DFT results

crystal & space group & functional & average volume per atom [Å³/atom] \\
\hline
LaH3 & Fm-3m & DFT-PBEsol & 10 \\
Zr2SSe2Te & Pm, no. 6 & PBE+D3(BJ) & 25 \\